First-principles data

Task: estimate the DFT (r2SCAN) result for a (001) film of Fe4Al3 (about 10 Å thick ({100} on the underlying cubic axes), with In for the outermost Al).
Answer: total magnetic moment per atom 1.4 μB per atom

Q: What does v2-sregTM give for Al substituting for Ga in Hf4AuGaN2 in P-6m2 (1 in 4)?
A: The average DOS within approximately ±0.4 eV of the Fermi level is 0.374 states/eV per atom.